| Crystal | Symmetry | System | Theory | Nearest-neighbour distance dNN of H (neighbour: Se), charge +1 [Å] | Nearest-neighbour distance dNN of H (neighbour: Zn), charge -1 [Å] |
|---|---|---|---|---|---|
| cubic MgZn3Se4 | P-43m | interstitial hydrogen, ordered alloy | r2SCAN | 1.48 | 1.63 |